First-principles data

H_O in a-InAlO (In:Al = 2:1), averaged over sites by DD-PBE0 (remark: a learned potential made the glass; not checked against measurements; in r2SCAN it would probably ionise first at some sites) -> lowest barrier for a single H hop between metal atoms, charge state +1 1.22 eV
interstitial molecular N2 in amorphous InGaZnO4 quenched at 3 K/ps, mean over sites beside voids by HSE06 (remark: a learned potential made the glass; not checked against measurements; a lower hop is often missed; one hop doesn't show how mobile it is) -> minimum energy barrier for one N2 hop to another site at charge 0 1.72 eV
Cl occupying the oxygen site in amorphous 4:2:3 In-Ga-Zn oxide, averaged over sites by HSE06 (remark: a learned potential made the glass; not checked against measurements; a lower hop is often missed; one hop doesn't show how mobile it is) -> lowest single-jump migration energy of Cl (charge +1) 1.54 eV
substitutional F on the O site in amorphous Ga-Zn-O (Ga:Zn = 1:1), mean over 5 sites with 1 Ga + 1 Zn around the defect's anion by HSE06 (remark: a learned potential made the glass; not checked against measurements; a lower hop is often missed; one hop doesn't show how mobile it is) -> lowest single-jump migration energy of F (charge +1) 1.54 eV
hydrogen interstitial (H_i) in amorphous Ga-Sn oxide with Ga:Sn = 1:1, averaged over sites by HSE06 (remark: a learned potential made the glass; not checked against measurements) -> lowest single-hop barrier, charge +1, proton hopping to another O 0.67 eV
interstitial O in amorphous In-Ga-Zn oxide (In:Ga:Zn = 5:1:6), mean over sites by DD-PBE0 (remark: a learned potential made the glass; not checked against measurements; it may sooner change its charge at some sites; a lower hop is often missed) -> lowest single-hop barrier (charge -2, the spare oxide ion moves on) 0.77 eV
fluorine interstitial (F_i) in a-In-Ga-Zn-O with In:Ga:Zn = 1:3:6, mean over 3 sites with 1 Ga + 1 Zn around the defect's anion by HSE06 (remark: a learned potential made the glass; not checked against measurements; a lower hop is often missed; one hop doesn't show how mobile it is) -> lowest single-jump migration energy of F (charge -1) 0.52 eV
chlorine interstitial (Cl_i) in amorphous In-Ga oxide with In:Ga = 1:5, averaged over sites by r²SCAN (remark: a learned potential made the glass; not checked against measurements; a lower hop is often missed; one hop doesn't show how mobile it is) -> lowest single-jump migration energy of Cl (charge -1) 1.23 eV
O vacancy occupied by a single H atom in amorphous In-Ga-Sn-O (In:Ga:Sn = 1:1:1), averaged over sites by DD-PBE0 (remark: a learned potential made the glass; not checked against measurements; in r2SCAN it would probably ionise first at some sites) -> lowest activation energy for one-step transfer of H from metal to oxygen forming OH, charge +1 1.28 eV
H_O in a-InHfO (In:Hf = 5:1), averaged over sites by HISS (remark: a learned potential made the glass; not checked against measurements; in r2SCAN it would probably ionise first at some sites) -> lowest activation energy for one-step transfer of H from metal to oxygen forming OH, charge +1 1.43 eV, lowest barrier for a single H hop between metal atoms, charge state +1 1.27 eV
fluorine interstitial (F_i) in amorphous In-Ga oxide with In:Ga = 1:2, mean over 6 sites with 1 In + 1 Ga around the defect's anion by HSE06 (remark: a learned potential made the glass; not checked against measurements; a lower hop is often missed; one hop doesn't show how mobile it is) -> lowest single-jump migration energy of F (charge -1) 1.20 eV
hydrogen interstitial (H_i) in a-In-Ga-Mg-O with In:Ga:Mg = 1:1:1, averaged over sites by HSE06 (relaxed in HSE06) (remark: a learned potential made the glass; not checked against measurements; in r2SCAN it would probably ionise first at some sites) -> lowest barrier for a single H hop between metal atoms, charge state -1 0.87 eV
hydrogen interstitial (H_i) in a-In-Ga-Sn-O with In:Ga:Sn = 4:1:1, averaged over sites by HSE06 (relaxed in HSE06) (remark: a learned potential made the glass; not checked against measurements) -> lowest single-hop barrier, charge +1, proton hopping to another O 0.82 eV
an O vacancy holding one H in amorphous In-Sn-Zn oxide (In:Sn:Zn = 1:1:1), mean over sites by DD-PBE0 (remark: a learned potential made the glass; not checked against measurements; in r2SCAN it would probably ionise first at some sites) -> lowest activation energy for one-step transfer of H from metal to oxygen forming OH, charge +1 1.22 eV, lowest barrier for a single H hop between metal atoms, charge state +1 2.04 eV